{"formula": "Be1 K1 O9 P3", "sg": "P212121, no. 19", "case": "temp. 300 K", "xc": "r²SCAN", "50% thermal conductivity accumulation frequency at 100 nm grain size [cm-1]": 81}
{"formula": "LaLu0.25Al0.75O3–KNbO3 heterointerface grown on SrTiO3(001)", "xc": "a dielectric-dependent hybrid+SOC", "remark": "the hole barrier from the first layer into the second missed its lab check", "hole barrier from the first layer into the second layer [eV]": 0.097}
{"formula": "geversite (platinum diantimonide)", "observed": "a = 6.43 Å (300 K)", "xc": "revTPSS", "unit-cell edge length a [Å]": 6.461}
{"formula": "Al11 Ir1 La1", "sg": "C2/m, no. 12", "xc": "r²SCAN", "EFG asymmetry parameter η at the La site": 0.24, "electric field gradient Vzz at Ir [×10²¹ V/m²]": 2.86, "EFG asymmetry parameter η at the Ir site": 0.47}
{"formula": "Cu1 F4 Hg1", "sg": "I4/mcm, no. 140", "xc": "r²SCAN+U", "electric field gradient Vzz at Hg [×10²¹ V/m²]": 3.84, "EFG asymmetry parameter η at the Hg site": 0.00}
{"formula": "EuHgSnS4", "sg": "Ama2", "xc": "r²SCAN+rVV10", "magnitude of CQ(Hg) [MHz]": 266, "highest NQR transition frequency for Hg [MHz]": 143}
{"formula": "Sr2RhTaO6", "sg": "I4/m", "case": "W on Ta's site, in the growth that favours it most", "xc": "r²SCAN with HSE06 band edges", "formation energy at the VBM for charge state +1 [eV]": -1.04, "formation energy at the VBM for charge state 0 [eV]": 1.29, "formation energy at the VBM for charge state -1 [eV]": 3.98}
{"formula": "indium gallium zinc oxide (ZnInGaO4)", "sg": "R3m, no. 160", "case": "point defect Re_{Zn}, growth conditions most conducive to defect formation", "xc": "r²SCAN with HSE06 band edges", "E_form (EF at midgap) [eV]": -1.02}
{"formula": "Cr1 Si2 Y1", "sg": "Cmcm, no. 63", "xc": "r²SCAN+SOC", "μ_orb of Cr (spins ∥ b) [Bohr magnetons]": -0.009, "mL(Cr) with spins along the a direction [Bohr magnetons]": -0.010}
{"formula": "eulytite-type Bi4Ge3O12 (100) grown on tetragonal Cu2ZnGeS4 (001)", "xc": "r²SCAN+rVV10", "work of separation per unit area [J m⁻²]": 0.46}
{"formula": "La2 O2 S3 Sn1", "sg": "Pnma, no. 62", "case": "mobile electrons", "xc": "HSE06+SOC", "highest power factor normalised by the relaxation time at 300 K with a Seebeck coefficient of magnitude no less than 100 microvolts per K [×10¹⁰ W/(m K² s)]": 2.7}
{"formula": "Cu2 S2 Se2 Si1 Zn1", "sg": "C2, no. 5", "xc": "r²SCAN", "square root of the a-axis mean-square displacement of Cu at 298 K [Å]": 0.118, "u_rms(Cu) along b at 298 K [Å]": 0.123, "root-mean-square displacement of copper along the c axis at 298 K [Å]": 0.123, "square root of the a-axis mean-square displacement of Zn at 298 K [Å]": 0.111, "u_rms(Zn) along b at 298 K [Å]": 0.107, "root-mean-square displacement of zinc along the c axis at 298 K [Å]": 0.106}
{"formula": "ziesite (copper pyrovanadate)", "xc": "r²SCAN", "per-axis rms displacement of Cu atoms from equilibrium at 0 K [Å]": 0.044, "per-axis rms displacement of V atoms from equilibrium at 0 K [Å]": 0.040, "per-axis rms displacement of O atoms from equilibrium at 0 K [Å]": 0.065}
{"formula": "Bi1 Gd1 O1 Se2", "sg": "P4/nmm, no. 129", "xc": "r²SCAN+rVV10", "AFM–PM transition temperature TN [K]": 1.6}
{"formula": "Ir1 Mo1 Se4", "sg": "P1, no. 1", "xc": "r²SCAN+rVV10", "modulus of rigidity [GPa]": 25.8, "Young's modulus [GPa]": 65.6, "Poisson's ratio ν": 0.27, "ρ_calc [g/cc]": 7.79, "B [GPa]": 35.6, "AU": 7.4}
{"formula": "Ba2 Ga2 Sr1", "sg": "P-3m1, no. 164", "xc": "r²SCAN", "electric field gradient Vzz at Ga [×10²¹ V/m²]": -1.05, "EFG asymmetry parameter η at the Ga site": 0.00, "magnitude of CQ(Ga) [MHz]": 4.34, "highest NQR transition frequency for Ga [MHz]": 2.17}
{"formula": "Au1 B1 S2", "sg": "C2/c, no. 15", "xc": "GW (G0W0@r²SCAN)", "calculated band-gap energy [eV]": 2.77}
{"formula": "Pt2 Sn4 Sr3", "sg": "C2/m, no. 12", "xc": "r²SCAN", "electric field gradient Vzz at Pt [×10²¹ V/m²]": 14.3, "EFG asymmetry parameter η at the Pt site": 0.31}
{"formula": "cubic inverse perovskite Ca3GeO", "case": "point defect H_{i}", "xc": "HSE", "remark": "further charges may be stable", "(1+/1−) level relative to the valence band maximum [eV]": 0.41, "(1+/1−) level's depth below the conduction band minimum [eV]": 0.07}
{"formula": "Au1 P2 Y1", "sg": "P4/nmm, no. 129", "xc": "r²SCAN", "electric field gradient Vzz at Au [×10²¹ V/m²]": 7.84, "EFG asymmetry parameter η at the Au site": 0.00, "magnitude of CQ(Au) [MHz]": 104, "highest NQR transition frequency for Au [MHz]": 51.8}
{"formula": "NbVAs2", "sg": "Pnma", "xc": "r²SCAN", "AFM–PM transition temperature TN [K]": 284, "Curie–Weiss temperature [K]": -644, "largest spin-wave velocity [km/s]": 71}
{"formula": "F2 N4 Nb1 Sr5", "sg": "Amm2, no. 38", "xc": "r²SCAN", "me* along c [mₑ]": 0.90, "electron effective mass along [010] [mₑ]": 1.0, "electron mass parallel to the a-axis [mₑ]": 3.1}
{"formula": "Pd9PtCu2", "sg": "P4/mmm", "xc": "r²SCAN+SOC", "magnetocrystalline anisotropy constant [MJ/m³]": -1.82, "magnetic anisotropy energy (MAE) [meV per magnetic atom]": -0.22}
{"formula": "FeNbO4", "sg": "C2/m", "xc": "r²SCAN+SOC", "μ_orb of Fe (spins ∥ [−0.31 0.16 1]) [Bohr magnetons]": 0.015, "μ_orb of Fe (spins ∥ [0.72 0.38 1]) [Bohr magnetons]": 0.014}